First-principles data

PBEsol ΔSCF on r2SCAN+rVV10 geometries run on MgO(100) (clean surface), Ru atom (in a molecule with no bond to the surface; bonded to 10 C) of intact adsorbed Ru(EtCp)2, coverage 0.71 per nm² (remark: not checked against measurements; less sure for a transition metal in a compound) finished: core-level Ru 3d5/2 binding-energy shift (relative to Ru bonded to 10 C in gaseous Ru(EtCp)2) = -0.67 eV